Calculated properties

formula, case, method, remark, C_Q(⁶⁷Zn) [MHz]
amorphous InGaZnO4 quenched at 3 K/ps, "Zn atom (bonded to 5 O; 3.29 Å from the defect) at an O vacancy holding one H (charge -1; as H on metal; the missing O was bonded to 2 Ga and 1 Zn; nearest metals Zn at 1.4 Å, Ga at 1.4 Å, Ga at 2.0 Å, Zn at 3.4 Å and Zn at 3.7 Å)", LAK on r2SCAN geometries, "such values missed their lab check; a learned potential made the glass; it may ionize in a larger cell; metals trap two of the electrons, and in HSE06 such forms are almost never as stable as charge +1", -33.1